formula & space group & system & functional & net unpaired spin inside the atomic Voronoi polyhedron [electrons] \\
\hline
monoclinic HfO$_{2}$ & No. 14 & Os replacing Hf (Os$_{\mathrm{Hf}}$), charge 0, spin 1, about C1 symmetry, nucleus: Hf with 7 O at 2.04 to 2.22 Å, 3.17 Å from the atom with the most spin & DD-PBE0 on HSE06 geometries & 0.002 \\